Computed values

## 1L-PtS2 on polar 1L-CuBiP2S6, √3×√3 PtS2 on the Cu-free side of the 1×1 polar layer, rotated 30°, polar layer strained to match and polarized away from the interface
HSE06 on r²SCAN+rVV10 geometries results
remark: not checked against measurements
PtS2 conduction band edge position versus the vacuum level outside the polar layer's bottom surface: -3.967 eV